rhombohedral Al7P2AsSb4 (R3m), germanium atom occupying an antimony lattice site (Ge_Sb) (site 1 of 4), site fraction 1/16 | r²SCAN+D3(BJ) (remark: doubtful: it includes the strain energy of another functional's geometry) | substitution energy: 0.72 eV